Simulation summary

LaAuBi2 (space group P4/nmm), (111) surface | r2SCAN+rVV10 | surface energy 0.80 J m-2